Calculated properties

| Compound | Method | net energy change on hopping [eV] | Diffusion barrier [eV] |
|---|---|---|---|
| C migration along the NH–Si⁴⁺–O path (NH replacing O) at the Si(001)/SiO₂ interface (model A, around site 2, Si–O–Si angles of 118° and 139°) | PET-MAD (a learned potential) | 1.42 | 2.00 |
| hydrogen atom jumping along the Si⁰–Si²⁺–CH₂ route (CH₂ replacing O) in model H of the interface between (110) silicon and SiO₂ (entry 20, with Si–Si bond length 2.40 Å and Si–O–Si bond angle 129°) strained by +3.0% | PET-MAD (a learned potential) | 0.842 | 1.69 |
| Be atom migrating along Si(0)–Si(II)–O in Si(001)–SiO₂ interface model A (entry 12, 2.33 Å Si–Si bond, 138° Si–O–Si angle) strained by +2.0% | PET-MAD (a learned potential) | -0.983 | 0.128 |
| Se migration along Si⁴⁺-O-Si⁴⁺ in amorphous SiO₂ (model B, across site 16, Si-O-Si angle 130°) under -2.1% strain | PET-MAD (a learned potential) | 0.0761 | 0.97 |
| S hopping along Si¹⁺-O-Si³⁺ at a Si(001)/SiO2 interface, model B (across 31: Si-O-Si 167°) at +6.0% strain | PET-MAD (a learned potential) | 0.358 | 2.22 |
| B hopping along Ge(for Si⁰)-Ge(for Si¹⁺)-O at a Si(110)/SiO2 interface, model A (entry 77: Si-Si 2.39 Å, Si-O-Si 164°) | PET-MAD (a learned potential) | -2.27 | 1.19 |
| sulfur atom jumping along the Si⁰–Si²⁺–CH₂ route (CH₂ replacing O) in model H of the interface between (110) silicon and SiO₂ (entry 20, with Si–Si bond length 2.40 Å and Si–O–Si bond angle 129°) strained by +3.0% | DFT-HSE06 | 1.11 | 3.62 |
| As hopping along Si⁰-Si³⁺-S(for O) at a Si(110)/SiO2 interface, model A (entry 43: Si-Si 2.37 Å, Si-O-Si 145°) at +5.0% strain | PET-MAD (a learned potential) | 1.12 | 1.40 |
| oxygen migration via Si³⁺–Si³⁺–O in model B of the Si(001)/SiO₂ interface (entry 1, d(Si–Si) = 2.26 Å, ∠Si–O–Si = 123°) at a strain of -5.0% | PET-MAD (a learned potential) | 6.56 | 7.14 |
| C hopping along Si¹⁺-Si¹⁺-O at a Si(111)/SiO2 interface, model A (entry 16: Si-Si 2.30 Å, Si-O-Si 135°) | PET-MAD (a learned potential) | 1.12 | 1.90 |
| Ge migration along the O–C–O path (C replacing Si⁴⁺) at the Si(110)/SiO₂ interface under +4.0% strain (model A, around site 12, Si–O–Si angles of 131° and 129°) | PET-MAD (a learned potential) | 0.0909 | 1.68 |
| Ge atom migrating along Si(0)–Si(II)–O in Si(001)–SiO₂ interface model A (entry 3, 2.40 Å Si–Si bond, 126° Si–O–Si angle) strained by +0.6% | r²SCAN (CP2K, on a learned potential's structure) | -0.0308 | 0.797 |
| migration of phosphorus via Si⁰–Si³⁺–NH, with oxygen replaced by NH, in Si(110)/SiO₂ interface model A (entry 43: d(Si–Si) = 2.37 Å, ∠Si–O–Si = 145°) at a strain of +1.5% | PET-MAD (a learned potential) | 1.46 | 1.91 |
| Ga hopping along Ge(for Si²⁺)-O-Si²⁺ at a Si(001)/SiO2 interface, model B (across 13: Si-O-Si 143°) | r²SCAN (CP2K, on a learned potential's structure, spin orbit: False) | 0.921 | 1.01 |
| Sb hopping along Si⁴⁺-O-Si⁴⁺ in amorphous SiO2, model A (across 1: Si-O-Si 119°) | HSE06 (VASP, on relaxed structures) | -0.313 | 0.274 |
| nitrogen jump along Si(IV)-O-Si(IV) in amorphous SiO₂ model A (across bridge 1, Si-O-Si bond angle of 119°) | PET-MAD (a learned potential) | 0.0618 | 0.662 |